{"formula": "Ba₃Mg₃AsP₂H₃", "sg": "R3, rhombohedral", "xc": "vdW-DF-C09", "energy of formation [eV/atom]": -1.0}
{"formula": "La6AlInC2", "sg": "Fm-3m", "xc": "HSE06", "energy of formation [eV/atom]": -0.4}
{"formula": "Ba₂SrO₃", "sg": "Cmcm, orthorhombic", "case": "at 1.5 GPa", "xc": "TM", "calculated smallest direct gap [eV]": 2.545}
{"formula": "Sn₂SiC", "sg": "P3m1, trigonal", "case": "uniaxial strain ∥ [0001]: -1%", "xc": "LDA", "density of states within about 0.2 eV of the Fermi level [states/eV per atom]": 0.174}